DFT results

compound; space group; system; theory; remark; result
tetragonal Zr-Ti-Ag compound ZrTiAg; I4mm, tetragonal; (100) facet, film thickness 9.3 Å; v2-sregTM; -; work function 3.55 eV
tetragonal Ag-Cu-Al compound Ag3CuAl3; I4mm, tetragonal; (110) facet, film thickness 8.4 Å; DFT-HSE06; -; density of states within about 0.2 eV of the Fermi level 0.238 states/eV per atom
rhombohedral Ru-Rh-Co compound Ru3Rh3Co2; R-3m, rhombohedral; -; SevenNet-l3i5 (machine-learned potential); -; volume 13.5 Å³/atom
cubic Y-Ir-In compound Y4IrIn; F-43m, cubic; Ru on the Ir site (Ru_Ir), sublattice concentration 1/4; SevenNet-l3i5 (machine-learned potential); -; substitution energy 1.16 eV
monoclinic Pd-Au compound Pd5Au; C2/m, monoclinic; (100) facet, film thickness 4.5 Å; MVS; -; work function 5.22 eV
tetragonal barium palladium phosphide BaPdP; I41md, tetragonal; (100) facet, film thickness 4.4 Å; TM; doubtful; density of states within about 0.2 eV of the Fermi level 0.501 states/eV per atom
trigonal indium nickel selenide In15NiSe16; P3m1, trigonal; -; r2SCAN+rVV10; doubtful: the moment doesn't fit the electron count, so bands are partly filled on this k-mesh; "computed widest gap near the Fermi level 0.231 eV; computed gap between filled and empty levels 0.000 eV"
iridium platinum germanide IrPtGe4; -; (110) slab, roughly 8 Å in thickness, outermost Ir sites occupied by Pd; DFT-HSE06; -; work function 4.83 eV
tetragonal calcium platinum nickel silicide Ca2Pt3NiSi4; P-4m2, tetragonal; neutral antisite Ni on the Si sublattice (Ni_Si) (site 1 of 3), supercell size: 30 atoms, reference: pure elements; DFT-r2SCAN; -; formation energy 0.95 eV
YbBr2; Pbca; (010) surface, 13.5 Å film; DFT-HSE06; -; electron affinity 3.17 eV
rock-salt yttrium phosphide; Fm-3m, cubic; -; LAK; -; density of states within about 0.4 eV of the Fermi level 0.053 states/eV per atom
monoclinic lead zinc sulfide Pb3Zn2S5; C2/m, monoclinic; -; MACE-MPA-0 (machine-learned potential); -; "shear modulus (Hill average) 14.15 GPa; Young's modulus (Hill average) 36.63 GPa; Poisson's ratio (Hill average) 0.294; longitudinal speed of sound in a polycrystal 2.874 km/s; transverse speed of sound in a polycrystal 1.553 km/s; elastic Debye temperature 174.6 K"
tetragonal zirconium titanium niobium nitride Zr2TiNbN4; P4mm, tetragonal; -; DFT-PBEsol; without LO-TO splitting; highest zone-center phonon 631 cm-1
cubic palladium rhodium selenide PdRh2Se4; Fd-3m, cubic; -; r2SCAN+rVV10; -; density of states within about 0.4 eV of the Fermi level 0.511 states/eV per atom
monoclinic Bi2Sb4SeTe8; C2/m, monoclinic; 2D form, 2-layer slab; PBEsol+D3(BJ); -; ionization potential 4.93 eV
infinite-layer CaCuO2; -; neutral O self-interstitial (O_i), supercell size: 32 atoms, reference: pure elements; DFT-HSE06; doubtful: it includes the strain energy of another functional's geometry; formation energy 1.91 eV